S_Si at the (211) twin boundary in C11b WSi2, Si substitutional site, 2.0 Å off the boundary plane, 1 solute/0.85 nm²; r²SCAN (remark: not checked against measurements); E_seg relative to a substitutional site in bulk WSi2 (negative if bound): -0.25 eV